With rev-vdW-DF2, we obtain for Cd at the Zn position (site 2 of 3) in intermetallic Ba2Au3Zn4Sn (C222) (1 out of 12) (remark: doubtful: it includes the strain energy of another functional's geometry) a substitutional energy of 0.12 eV.
With r2SCAN+rVV10, we obtain for N at the C position in GeSiCSn (I2_12_12_1) (1 out of 8) a substitutional energy of -0.69 eV.
Calculations on Mg substituting for Zn in CdHg2ZnTe4 (P-42m) (1 in 4) with vdW-DF2 (remark: doubtful: it includes the strain energy of another functional's geometry) yield a substitutional energy of -1.12 eV.
With r2SCAN+rVV10, we obtain for Sb at the Cd position (site 1 of 2) in ordered Cd0.5Hg0.5S0.5Se0.5 (Pm) (1 out of 8) a substitutional energy of 2.58 eV.